First-principles data

## Sc2YAlN4 (Cm)
PBEsol results
remark: without LO-TO splitting
top optical phonon: 643 cm-1